According to RPBE//rev-vdW-DF2, splitting of SiH<sub>2</sub>CH<sub>3</sub>* into co-products CH<sub>3</sub>* and SiH<sub>2</sub>* on the (110) face of molybdenum has an activation barrier from the adsorbed reactant of 1.31 eV.
According to rev-vdW-DF2, the reaction RuO3(OH)* → RuO3* + OH* on Ru(10-11) (remark: this method missed its lab check; a bond is so stretched that an adsorbate may be little more than its pieces) has an activation barrier from the adsorbed reactant of 0.44 eV.
At the r2SCAN+rVV10//rev-vdW-DF2 level, the reaction SiH3N(CH3)2* → N(CH3)2* + SiH3* on Si-terminated tetragonal MoSi2(112) precovered with 12.1 O per nm² (cell cross-section 1.24 nm^2) (remark: the same calculation in rev-vdW-DF2 missed its lab check on clean surfaces' barriers; the surface itself rearranges; the layer has a lower arrangement that the search missed; may include a further rebuilding of the surface) shows an activation barrier from the adsorbed reactant of 1.45 eV.
According to r2SCAN+rVV10//rev-vdW-DF2, the reaction CH2* → CH* + H* on Ir(111) precovered with 3.9 C per nm² (1.03 nm² cell) (remark: the same calculation in rev-vdW-DF2 missed its lab check on clean surfaces' barriers; an adsorbed state may be short-lived; the search may have missed a lower arrangement of the layer; the top lies below the separated reactants or products) has an activation barrier from the adsorbed reactant of -0.01 eV.
At the rev-vdW-DF2 level, the reaction AlH(N(CH3)2)2* → Al(N(CH3)2)2* + H* on Al/Rh-terminated RhAl(110) (remark: this method missed its lab check) shows an activation barrier from the adsorbed reactant of 0.22 eV and an energy of the transition state relative to the gas-phase reactant of -3.14 eV.
According to r2SCAN+rVV10//rev-vdW-DF2, the reaction Ta(N(CH3)2)4(NH3)* → Ta(N(CH3)2)4* + NH3* on N-terminated ε-TaN(10-11) (remark: the same calculation in rev-vdW-DF2 missed its lab check) has an activation barrier from the adsorbed reactant of 0.43 eV.
According to RPBE//rev-vdW-DF2, splitting of CH<sub>3</sub>CO* into co-products CH<sub>3</sub>* and CO* on the (0001) face of cobalt has an activation barrier from the adsorbed reactant of 0.80 eV.
According to r2SCAN+rVV10//rev-vdW-DF2, the reaction TiBr4* → TiBr3* + Br* on N/Ti-terminated TiN(100) (remark: the same calculation in rev-vdW-DF2 missed its lab check) has an activation barrier from the adsorbed reactant of 1.04 eV and an energy of the transition state relative to the gas-phase reactant of -3.30 eV.
At the RPBE//rev-vdW-DF2 level, the dissociation of adsorbed CH<sub>3</sub>NC(CH<sub>3</sub>)NCH<sub>2</sub>O into adsorbed CH<sub>3</sub>NC(CH<sub>3</sub>)NCHO and H on Cu(111) shows an activation barrier from the adsorbed reactant of 0.80 eV.
According to RPBE//rev-vdW-DF2, the reaction CH2CH* → CH2C* + H* on Si-terminated ZrSi2(021) (axes c < a < b) has an activation barrier from the adsorbed reactant of 1.03 eV.
At the optB88-vdW//rev-vdW-DF2 level, cleavage of hydrogen from surface-bound CH<sub>4</sub>, with CH<sub>3</sub> and H both staying adsorbed, on Al<sub>3</sub>Ta(110) terminated by aluminum (remark: the same calculation in rev-vdW-DF2 missed its lab check) shows an activation barrier from the adsorbed reactant of 1.71 eV and an energy of the transition state relative to the gas-phase reactant of 1.55 eV.
At the optB88-vdW//rev-vdW-DF2 level, the surface reaction SiH<sub>2</sub>F<sub>2</sub>* → SiH<sub>2</sub>F* + F* on the Ni-terminated δ-Ni<sub>2</sub>Si(100) surface (axes b < a < c) (remark: the same calculation in rev-vdW-DF2 missed its lab check; it probably has a faster way to split) shows an activation barrier from the adsorbed reactant of 1.03 eV and an energy of the transition state relative to the gas-phase reactant of -0.60 eV.
According to r2SCAN+rVV10//rev-vdW-DF2, the reaction H2* → 2 H* on Si-terminated IrSi(011) (axes b < a < c) (remark: the same calculation in rev-vdW-DF2 missed its lab check; the saddle is mainly another motion than the bond's breaking) has an activation barrier from the adsorbed reactant of 0.40 eV and an energy of the transition state relative to the gas-phase reactant of 0.33 eV.
At the RPBE//rev-vdW-DF2 level, the reaction BBB* → B2* + B* on Al-terminated Al3Ti(110) (remark: the surface itself rearranges; the saddle has no imaginary mode on a rigid slab) shows an activation barrier from the adsorbed reactant of 1.37 eV.
According to rev-vdW-DF2, the reaction C2* → 2 C* on Mo/N-terminated β-Mo2N(001) (remark: this method missed its lab check; the saddle has no imaginary mode on a rigid slab; a lower path, on which other bonds change too, may exist) has an activation barrier from the adsorbed reactant of 1.86 eV.
According to rev-vdW-DF2, loss of a C atom from CCHC* to the Rh(111) surface, leaving CHC* + C* (remark: this method missed its lab check) has an activation barrier from the adsorbed reactant of 1.13 eV.
At the r2SCAN+rVV10//rev-vdW-DF2 level, the surface step SiClN(CH<sub>3</sub>)<sub>2</sub>(ads) → N(CH<sub>3</sub>)<sub>2</sub>(ads) + SiCl(ads) on CsCl-structured RuSi(110) with mixed Ru/Si termination (remark: the same calculation in rev-vdW-DF2 missed its lab check) shows an activation barrier from the adsorbed reactant of 1.11 eV.
According to r2SCAN+rVV10//rev-vdW-DF2, the reaction Ti(N(CH3)2)2* → Ti(N(CH3)2)* + N(CH3)2* on Si-terminated C49-TiSi2(021) (axes a < c < b) (remark: the same calculation in rev-vdW-DF2 missed its lab check) has an activation barrier from the adsorbed reactant of 0.38 eV.
At the r2SCAN+rVV10//rev-vdW-DF2 level, the reaction NiHCl* → NiCl* + H* on Al/Ni-terminated NiAl(110) (remark: the same calculation in rev-vdW-DF2 missed its lab check) shows an activation barrier from the adsorbed reactant of 0.33 eV.
According to rev-vdW-DF2, the dissociation of adsorbed SiHOCH<sub>3</sub> into adsorbed CH<sub>3</sub>O and SiH on the Si-terminated NbSi<sub>2</sub>(10-12) surface (remark: this method missed its lab check; the surface itself rearranges) has an activation barrier from the adsorbed reactant of 0.23 eV.
At the RPBE//rev-vdW-DF2 level, the reaction MoOCl4* → MoCl4* + O* on Si-terminated Mo3Si(110) shows an activation barrier from the adsorbed reactant of 0.45 eV and an energy of the transition state relative to the gas-phase reactant of -1.19 eV.
According to RPBE//rev-vdW-DF2, the reaction Co(cyclo[CCHCHCHCH])* → Co* + cyclo[CCHCHCHCH]* on Co/Si-terminated CoSi(100) precovered with 15.4 Si per nm² (1.17 nm² cell) (remark: the surface itself rearranges; the barrier may be too high, as the path starts above the reactants' lowest state; the saddle has no imaginary mode on a rigid slab) has an activation barrier from the adsorbed reactant of 2.01 eV.
At the rev-vdW-DF2 level, the reaction Al(acac)(CH3)2* → Al(CH3)2* + acac* on Al-terminated θ-CuAl2(001) (acac: acetylacetonate) (remark: this method missed its lab check) shows an activation barrier from the adsorbed reactant of 0.89 eV and an energy of the transition state relative to the gas-phase reactant of -1.06 eV.